Calculated properties

At the rev-vdW-DF2 level, Ru(chd)(CO)3 adsorbed on Ru(0001) precovered with 3.8 NH per nm² (1.59 nm² cell, chd: 1,3-cyclohexadiene) shows a shortest adsorbate-surface Ru-Ru bond length of 2.66 Å, a shortest C–Ru bond length between adsorbate and surface of 2.03 Å, a shortest O–Ru bond length between adsorbate and surface of 2.21 Å, a longest Ru–C bond in the adsorbed species of 2.29 Å, a longest carbon-carbon bond length in the adsorbate of 1.54 Å and a d_C–O of the adsorbed species of 1.25 Å.